Simulation summary

initially bare Si(100), with buckled dimers (p(2×2)), after adsorbing 10.2 S per nm², 1.18 nm² cell by r2SCAN+rVV10 (remark: a rebuilt layer, which a real surface needn't reach) -> mean Bader charge (added S bonded to 2 Si) -1.32 e, mean S-Si bond length (added S bonded to 2 Si) 2.152 Å